Relaxed structures from a DFT study of interstitial O near the interface of orthorhombic HfO2(100) on amorphous SiO2

They can include metastable forms and reference structures, such as a clean host or a free molecule. Learned potentials proposed many of the starting structures, and made any amorphous part.

A periodic cell (Hf100O349Si74, charge -2), relaxed in HSE06:
523
Lattice="11.312 11.2991 0 -11.2096 11.2991 0 0 0 25.829" pbc="T T T"
O -1.614 7.965 0.026
O -0.082 10.207 0.028
O -1.558 19.278 0.007
O -0.042 21.518 0.045
O 2.875 6.014 0.142
O -4.486 12.376 0.117
O -6.321 7.637 0.226
O 4.932 7.65 0.216
O 6.772 12.372 0.171
O 2.926 17.31 0.156
O 0.352 6.768 0.326
O -4.021 8.838 0.27
O 7.242 8.854 0.253
O -1.923 13.205 0.277
O 9.329 13.219 0.31
O 0.4 18.075 0.31
O -8.816 10.921 0.394
O 2.458 10.925 0.385
O 4.911 15.44 0.436
O -6.325 15.464 0.384
Hf 2.451 13.138 0.947
Hf -2.127 15.42 0.937
Hf -2.177 4.117 0.98
Hf 1.104 4.975 1.007
Hf -8.821 13.13 0.969
Hf 1.142 16.272 0.971
Hf -7.708 9.306 1.114
Hf 3.548 9.303 1.11
Hf -0.006 8.57 1.198
Hf 0.049 19.871 1.199
Hf 4.615 5.874 1.287
Hf -4.45 10.693 1.251
Hf 6.814 10.677 1.282
Hf -5.334 14.101 1.321
Hf 4.67 17.171 1.298
Hf -3.068 7.374 1.418
Hf -0.78 11.9 1.42
Hf 10.475 11.911 1.45
Hf 5.928 14.093 1.377
Hf -3.013 18.684 1.392
O -2.501 10.701 1.734
O 8.765 10.718 1.753
O -6.987 12.919 1.782
O 4.271 12.898 1.786
O -0.336 15.002 1.83
O -0.387 3.702 1.868
O -4.705 6.176 1.883
O 1.856 8.427 1.901
O -4.653 17.499 1.853
O 1.913 19.73 1.897
O 5.309 10.046 2.405
O -5.935 10.053 2.404
O 1.005 12.381 2.429
O -3.548 14.626 2.376
O 7.724 14.617 2.438
O 2.068 14.688 2.433
O 0.944 1.085 2.457
O 2.006 3.376 2.459
O -2.35 16.891 2.548
O -1.324 19.203 2.547
O -2.405 5.59 2.591
O 3.165 5.552 2.618
O -1.37 7.899 2.562
O 4.153 7.859 2.64
O -7.107 7.878 2.651
O -0.264 10.188 2.661
O -4.747 12.315 2.679
O 6.508 12.309 2.737
O 3.261 16.861 2.659
O -0.213 21.489 2.678
O 0.711 6.12 2.946
O 0.778 17.426 2.919
O -3.778 8.623 2.994
O 7.479 8.665 2.954
O -8.233 10.684 3.016
O 3.025 10.669 3.007
O -5.934 15.331 2.984
O 5.347 15.295 3.039
O -1.49 1.625 3.119
O -1.434 12.926 3.069
Hf 0.257 2.83 3.638
Hf 2.422 7.291 3.618
Hf -6.598 11.819 3.603
Hf 4.643 11.804 3.611
Hf 0.321 14.129 3.598
Hf -4.174 16.398 3.617
Hf 2.474 18.596 3.626
Hf -4.225 5.092 3.662
Hf -2.016 9.647 3.712
Hf 9.247 9.656 3.718
Hf 3.416 4.056 4.006
Hf -0.994 6.273 4.039
Hf -5.624 8.555 3.977
Hf 5.641 8.554 3.962
Hf -9.991 10.83 3.99
Hf 1.27 10.824 3.973
Hf -3.285 13.105 3.975
Hf 7.973 13.108 4.036
Hf 3.476 15.353 4.024
Hf -0.934 17.573 4.005
O -0.953 4.221 4.534
O -5.456 6.497 4.481
O 5.814 6.503 4.452
O 1.265 8.742 4.501
O -3.196 11.053 4.5
O 8.085 11.06 4.532
O -7.712 13.269 4.46
O 3.556 13.262 4.465
O -0.887 15.523 4.482
O 1.307 20.052 4.498
O 0.517 1.276 5.024
O -6.212 10.319 5.024
O 5.055 10.316 5.02
O 0.576 12.571 4.987
O -3.94 14.844 4.979
O -1.669 19.364 5.027
O 2.748 5.798 5.094
O -1.727 8.066 5.053
O 7.328 14.854 5.063
O 2.798 17.098 5.108
O 1.686 3.529 5.241
O -2.819 5.798 5.215
O -7.333 8.051 5.245
O 3.934 8.052 5.235
O -0.57 10.312 5.216
O -5.073 12.595 5.238
O 1.733 14.823 5.209
O -2.764 17.085 5.163
O 6.222 12.589 5.323
O -0.531 21.632 5.256
O 6.946 8.796 5.632
O 0.198 6.508 5.728
O -4.342 8.787 5.681
O 2.48 11.04 5.699
O -8.788 11.053 5.708
O -2.064 13.313 5.664
O 4.71 15.543 5.721
O -6.552 15.556 5.693
O 0.242 17.809 5.694
O 9.189 13.322 5.753
Hf -2.138 15.35 6.246
Hf -2.191 4.064 6.307
Hf 4.558 6.322 6.264
Hf 0.088 8.588 6.261
Hf 6.836 10.842 6.272
Hf -4.435 10.867 6.256
Hf -8.902 13.084 6.286
Hf 2.358 13.087 6.284
Hf 4.603 17.62 6.275
Hf 0.123 19.894 6.271
Hf -3.179 7.4 6.601
Hf 3.651 9.643 6.617
Hf -7.616 9.653 6.629
Hf -0.876 11.917 6.553
Hf 10.368 11.923 6.629
Hf -5.387 14.158 6.611
Hf -3.113 18.679 6.559
Hf 1.383 5.111 6.681
Hf 5.876 14.158 6.679
Hf 1.407 16.398 6.654
O -4.863 6.203 7.104
O 1.927 8.536 7.143
O -2.609 10.747 7.118
O -0.315 15.265 7.127
O -4.813 17.494 7.068
O 1.97 19.85 7.126
O -0.345 3.975 7.169
O 8.632 10.796 7.186
O -7.093 13.03 7.191
O 4.166 13.027 7.211
O 0.902 12.379 7.535
O 0.834 1.144 7.582
O -1.384 7.91 7.622
O -3.629 14.723 7.575
O -1.348 19.222 7.598
O 3.156 5.668 7.674
O -5.846 10.201 7.67
O 5.419 10.195 7.652
O 7.649 14.73 7.709
O 3.201 16.929 7.673
O -2.514 5.66 7.826
O -6.992 7.944 7.834
O 4.283 7.94 7.826
O -0.259 10.156 7.775
O -4.685 12.431 7.823
O -2.456 16.952 7.791
O -0.236 21.472 7.812
O 2 14.667 7.928
O 2.01 3.404 7.987
O 6.555 12.45 7.966
O 7.493 8.499 8.22
O -1.47 13.042 8.219
O -3.756 8.512 8.335
O 0.838 17.584 8.29
O -1.515 1.788 8.39
O 0.786 6.242 8.356
O -8.19 10.787 8.357
O 3.113 10.753 8.384
O -5.983 15.224 8.416
O 5.285 15.247 8.421
Hf -2.057 9.695 8.843
Hf 0.18 2.89 8.938
Hf -4.352 5.204 8.894
Hf 2.532 7.386 8.881
Hf 9.133 9.679 8.899
Hf 0.142 14.143 8.937
Hf -4.272 16.481 8.868
Hf 2.56 18.702 8.858
Hf -6.424 11.946 8.954
Hf 4.825 11.914 9.005
Hf -10.042 10.778 9.127
Hf 1.244 10.754 9.105
Hf -1.005 17.67 9.143
Hf -1.078 6.397 9.17
Hf -3.292 13.206 9.248
Hf -5.59 8.681 9.304
Hf 5.705 8.654 9.252
Hf 3.448 15.302 9.338
Hf 3.485 3.981 9.446
Hf 7.944 13.222 9.364
O 1.281 20.03 9.641
O -5.585 6.589 9.676
O 5.704 6.575 9.7
O 1.22 8.705 9.652
O -0.965 4.358 9.816
O -0.806 15.718 9.76
O -2.93 11.206 9.918
O 8.359 11.283 9.97
O 0.745 12.497 10.021
O -7.674 13.246 10.018
O 3.605 13.246 9.984
O 0.625 1.236 10.083
O -3.776 14.975 10.132
O -1.693 8.139 10.212
O 2.767 17.107 10.223
O -1.579 19.403 10.181
O 2.765 5.799 10.287
O -0.556 10.334 10.314
O -6.206 10.419 10.282
O 5.216 10.39 10.283
O -0.531 21.617 10.332
O -2.887 5.969 10.367
O -4.99 12.645 10.403
O 7.311 15.017 10.396
O -2.826 17.257 10.37
O -7.398 8.164 10.506
O 3.877 8.166 10.502
O 6.224 12.739 10.612
O 1.68 14.811 10.619
O 1.636 3.529 10.708
O 7.251 8.992 10.654
O -1.739 13.51 10.714
O -4.282 8.973 10.94
O 0.005 6.535 11.013
O 4.677 15.601 11.04
O 0.099 17.879 10.995
O -2.108 2.264 11.091
O -9.073 10.81 11.065
O 2.257 10.823 11.087
O -6.423 15.666 11.168
Hf 0.102 8.639 11.409
Hf 4.472 17.694 11.422
Hf 0.213 19.947 11.415
Hf -2.267 4.294 11.466
Hf 4.464 6.425 11.482
Hf -9.071 12.834 11.505
Hf 2.198 12.87 11.461
Hf -2.225 15.472 11.473
Hf -4.583 11.013 11.627
Hf -1.276 11.74 11.576
Hf 9.982 11.74 11.592
Hf -2.942 18.824 11.71
Hf -3.086 7.56 11.807
Hf 6.741 10.736 11.817
Hf 1.268 16.542 11.815
Hf 1.241 5.276 11.879
O -4.914 6.374 12.129
Hf 5.929 14.321 12.064
O 6.358 6.75 12.188
O 1.781 8.197 12.296
Hf 3.251 9.508 12.332
Hf -7.91 9.571 12.306
O 1.892 19.587 12.305
O -0.48 4.019 12.505
O -2.851 11.2 12.533
O -0.39 15.312 12.471
O 0.238 1.489 12.576
O 8.433 11.274 12.61
O 0.316 12.8 12.552
O -3.303 14.41 12.645
Hf -5.258 14.601 12.601
O 3.033 17.114 12.799
O 3.043 5.811 12.89
O -1.425 8.177 12.854
O -0.331 10.297 12.887
O -7.879 12.055 12.94
O -1.373 19.426 12.873
O -0.323 21.583 12.894
O -2.524 5.813 12.957
O 3.436 12.379 12.969
O -5.261 12.601 13.047
O -2.687 17.068 12.987
O -6.675 7.735 13.145
O 7.112 8.963 13.079
O -6.05 10.36 13.101
O 5.033 10.439 13.094
O 6.089 12.59 13.141
O 4.514 7.924 13.158
O 1.916 14.607 13.236
O 7.49 15.105 13.18
Si 0.172 2.861 13.399
O 1.767 3.261 13.386
Si 0.311 14.183 13.364
Si -5.195 7.229 13.544
Si 6.091 7.795 13.471
O -3.995 8.254 13.529
O 4.565 14.723 13.567
O -6.947 14.427 13.716
O 0.828 17.171 13.732
O 0.799 5.868 13.778
Si -6.494 11.813 13.758
Si 4.76 11.904 13.767
Si -0.987 9.284 13.977
Si -0.929 20.547 13.988
Si -3.494 5.154 14.097
O -4.856 15.885 14.058
O -8.526 9.84 14.205
O 2.608 9.889 14.193
Si 3.182 14.822 14.343
Si -3.651 16.895 14.315
Si 2.301 17.43 14.284
Si 2.268 6.122 14.35
Si 2.969 3.446 14.541
O -4.827 5.999 14.581
O 6.763 7.011 14.716
O -0.467 2.648 14.822
O 0.252 8.712 14.831
O -0.222 13.994 14.826
O 0.347 20.033 14.813
O 9.138 9.54 15.105
O -2.125 9.635 15.08
O 2.916 16.198 15.139
O 2.51 7.45 15.213
Si 1.82 8.922 15.19
O 2.556 18.721 15.197
Si 1.922 20.213 15.168
O 2.792 4.878 15.254
O -2.617 4.994 15.446
O -6.524 12.001 15.388
O 4.741 12.02 15.403
O 2.836 13.681 15.453
O -2.697 16.566 15.581
O -8.514 13.619 15.672
O -10.863 11.642 15.955
O 0.398 11.608 15.953
Si -0.199 13.087 16.149
Si -0.345 1.774 16.17
O -1.852 7.386 16.405
Si -7.167 13.109 16.405
Si 4.066 13.166 16.351
O 5.001 14.498 16.521
Si -2.143 8.975 16.571
O 9.442 12.82 16.638
O -1.75 12.895 16.551
O -6.238 14.448 16.571
O -1.631 18.735 16.632
Si -2.025 20.298 16.645
Si -1.938 5.802 16.679
O 1.728 9.518 16.719
O 1.827 20.837 16.686
Si -1.842 17.153 16.805
O -0.538 5.073 17.044
O -0.477 16.306 17.016
Si 0.499 10.482 17.133
Si 0.625 21.817 17.126
O 0.436 2.672 17.26
O 0.584 13.946 17.274
O -3.761 14.377 17.285
O 7.445 14.399 17.27
O -3.566 9.177 17.381
O 7.747 9.207 17.422
O -0.919 9.698 17.37
O -0.815 21.092 17.385
Si -5.209 14.897 17.728
Si 5.994 14.922 17.713
Si -2.557 13.473 17.812
O -7.493 12.632 17.927
O 3.653 12.725 17.864
Si 8.626 13.492 17.851
Si -0.298 3.848 18.086
O -2.727 5.596 18.057
Si -0.187 15.114 18.082
O -5.115 16.472 18.126
O 6.053 16.493 18.12
O -2.552 16.891 18.222
O -10.321 11.331 18.484
O 0.786 11.333 18.485
O -3.151 12.23 18.638
O -1.653 3.144 18.668
O 7.972 12.318 18.731
O -1.524 14.384 18.674
Si -4.252 8.933 18.855
Si 7.037 8.939 18.878
Si -4.008 5.833 18.965
O 5.531 14.098 19.02
Si -3.906 17.125 19.023
O -5.655 14.093 19.059
O -5.86 9.082 19.171
O 5.424 9.092 19.166
O 0.597 4.321 19.318
O -4.023 7.401 19.258
O 7.25 7.403 19.27
Si 4.242 13.181 19.32
O 0.696 15.635 19.305
Si -6.928 13.154 19.365
O 1.25 6.878 19.666
O 1.28 18.209 19.657
O -3.518 9.941 19.881
O 7.764 9.953 19.91
Si 0.373 22.265 19.929
O 0.535 9.35 20.011
Si 0.289 10.927 19.964
O 10.032 11.299 19.951
Si -2.821 11.388 19.965
Si 8.452 11.407 19.968
O 0.567 20.684 20.049
O 4.729 11.879 20.115
O -1.256 11.223 20.169
O -6.423 11.879 20.189
Si 1.192 16.741 20.335
O -3.859 5.083 20.38
Si 1.109 5.418 20.352
O -8.22 8.716 20.395
O 3.053 8.702 20.399
O -7.917 13.95 20.393
O 3.286 13.981 20.373
Si 1.515 8.216 20.541
O -3.801 16.395 20.451
Si 1.553 19.538 20.542
Si -6.617 8.788 20.596
Si 4.658 8.799 20.586
O 2.568 5.064 20.903
O 2.674 16.426 20.866
O 1.058 11.729 21.116
O -10.267 11.773 21.138
O -3.337 12.234 21.212
O 5.1 15.637 21.225
O -6.186 15.703 21.215
O -6.095 7.439 21.329
O 5.187 7.46 21.328
O 8.076 12.171 21.313
Si 3.527 3.903 21.428
Si 3.574 15.221 21.409
O 0.139 5.522 21.647
O 0.237 16.812 21.644
O -6.252 9.905 21.715
O 5.021 9.94 21.679
Si 4.722 11.513 21.694
Si -4.687 15.939 21.713
Si 6.607 15.923 21.671
Si -6.533 11.481 21.754
O 1.008 7.944 22.058
O 1.071 19.247 22.062
O 7.284 14.575 22.22
O -7.98 11.759 22.34
O -4.072 14.57 22.28
O 3.311 11.792 22.361
Si -4.015 12.976 22.434
Si 7.295 12.985 22.425
Si 1.733 11.968 22.546
O 5.8 12.388 22.514
Si -9.549 11.98 22.553
O -5.482 12.332 22.635
O -4.777 5.779 22.806
Si 0.42 6.623 22.811
Si 0.493 17.92 22.806
Si -5.81 7.029 22.873
Si 5.438 7.053 22.878
O -4.753 17.091 22.85
O 3.336 3.675 23.024
O 3.345 14.999 22.999
O 1.401 13.434 23.142
O 1.362 2.151 23.158
O 4.053 6.732 23.616
O 1.252 10.874 23.646
O 4.131 17.993 23.636
O -0.928 6.749 23.679
O -5.097 8.221 23.73
O 6.149 8.253 23.723
O -10.035 10.891 23.658
O -3.094 12.718 23.742
O -0.865 18.056 23.657
O 1.599 6.239 23.824
O 8.127 12.737 23.79
O 1.666 17.541 23.828
Si 2.488 2.852 24.14
Si 2.521 14.154 24.116
Si 2.801 6.973 24.646
Si 2.872 18.264 24.653
O 3.345 13.05 24.93
O -7.918 13.033 24.952
O 2.634 8.492 25.158
Si -5.395 8.672 25.236
Si 5.859 8.692 25.233
Si -10.116 11.066 25.246
Si 1.16 11.054 25.233
Si -3.287 13.221 25.241
Si -1.06 17.736 25.249
O 2.713 19.786 25.155
Si -1.112 6.422 25.273
Si 7.954 13.231 25.289
O 1.87 3.573 25.512
O -0.616 4.786 25.538
O 1.904 14.875 25.483
O -0.566 16.096 25.502
O -6.061 10.097 25.622
O 5.194 10.111 25.634
O -3.78 14.718 25.585
O 7.458 14.723 25.646
O 0.641 12.518 25.742
O 0.579 1.23 25.764
O -2.658 5.879 25.818
O -2.606 17.191 25.787
